Computed values

Formula  Space group  Method  Result
monoclinic CuCdAlS3  Cm  r2SCAN shifted to the HSE06 gap  index of refraction for b-polarized light (589 nm) 2.51; na(589 nm) 2.53; refractive index n for 589 nm light polarised normal to (001) 2.57
triclinic RaOs2F12  P-1  r2SCAN+rVV10 shifted to the HSE06 gap  index of refraction at 48° to the a-axis for a wavelength of 589 nm 1.68; n(589 nm) at 15° from the b axis 1.70; refractive index at 589 nm at 37° to the c axis 1.71
ScIn4Cl7  C2/m  r2SCAN+rVV10 shifted to the HSE06 gap  refractive index at 589 nm at 34° to the c axis 2.21; index of refraction for b-polarized light (589 nm) 2.22; index of refraction at 49° to the a-axis for a wavelength of 589 nm 2.42
BaV2TeO8  C2/m  r2SCAN shifted to the HSE06 gap  index of refraction at 25° to the a-axis for a wavelength of 589 nm 2.26; refractive index at 589 nm at 22° to the c axis 2.31; index of refraction for b-polarized light (589 nm) 2.42
trigonal CaSnF6  P312  r2SCAN shifted to the HSE06 gap  RI at 589 nm (polarization ⊥ c) 1.42; index of refraction along c at a wavelength of 589 nm 1.43
AgGa2VO6  C2/c  r2SCAN shifted to the HSE06 gap  n (λ = 589 nm, E nearly ⊥ bc) 1.96; refractive index at 589 nm at 3° to the c axis 2.03; index of refraction for b-polarized light (589 nm) 2.03
orthorhombic La2(SeO3)3  Pnma  r2SCAN shifted to the HSE06 gap  na(589 nm) 1.97; index of refraction for b-polarized light (589 nm) 1.90; index of refraction along c at a wavelength of 589 nm 1.93
LaY2ScS6  R3  r2SCAN+rVV10 shifted to the HSE06 gap  RI at 589 nm (polarization ⊥ c) 2.56; index of refraction along c at a wavelength of 589 nm 2.53
orthorhombic K2CaMgP2  Ibam  r2SCAN+rVV10 shifted to the HSE06 gap  na(589 nm) 2.67; index of refraction for b-polarized light (589 nm) 2.57; index of refraction along c at a wavelength of 589 nm 2.66
rhombohedral ordered ZnTe0.25Se0.75  R3m  r2SCAN+rVV10 shifted to the HSE06 gap  RI at 589 nm (polarization ⊥ c) 2.72; index of refraction along c at a wavelength of 589 nm 2.80
monoclinic K3LaEr2S6  C2/m  r2SCAN+rVV10 shifted to the HSE06 gap  refractive index n for 589 nm light polarised normal to (001) 2.16; index of refraction for b-polarized light (589 nm) 2.29; na(589 nm) 2.29
monoclinic CaCr3O(PO4)3  P21/m  r2SCAN+U shifted to the HSE06 gap  refractive index at 589 nm at 5° to the c axis 1.79; index of refraction for b-polarized light (589 nm) 1.82; n (λ = 589 nm, E nearly ⊥ bc) 1.83
rhombohedral RbAg2BiCl6  R3  r2SCAN+rVV10 shifted to the HSE06 gap  RI at 589 nm (polarization ⊥ c) 1.99; index of refraction along c at a wavelength of 589 nm 1.97
monoclinic BiWSbO6  C2  r2SCAN shifted to the HSE06 gap  index of refraction for b-polarized light (589 nm) 2.32; refractive index at 589 nm at 13° to the c axis 2.37; index of refraction at 13° to the a-axis for a wavelength of 589 nm 2.39
monoclinic KCuCdS2  P2/c  r2SCAN+rVV10 shifted to the HSE06 gap  refractive index n at 589 nm for polarisation normal to (100) 2.23; index of refraction for b-polarized light (589 nm) 2.24; index of refraction along c at a wavelength of 589 nm 2.30
BiAuS2  P1  r2SCAN shifted to the HSE06 gap + SOC  n(589 nm) at 22° from the b axis 4.02; refractive index at 589 nm at 13° to the c axis 4.34; index of refraction at 13° to the a-axis for a wavelength of 589 nm 4.55